- polar o-HfO₂ co-doped on the cation sublattice with Sc (3.12%) and P (3.12%), stress-free, one quasi-random Hf30ScPO64 cell: r2SCAN+rVV10 average Bader charge of Sc 2.13 e, average Bader charge of Hf 2.73 e, average Bader charge of P 3.83 e, average Bader charge of O -1.37 e